Q: What does r2SCAN+rVV10 give for one Ar atom in densified SiO2 glass (transition state at a single cell's bottleneck: centre to nearest atom of the empty glass 1.83 Å, ring composition 7 Si and 7 O, shortest guest–glass separation Ar···O 2.43 Å) (remark: the glass is a bond-switching model)?
A: The Bader charge of Ar is -0.02 e, the largest displacement of an atom of the glass is 0.63 Å and the strain energy of the glass is 1.51 eV.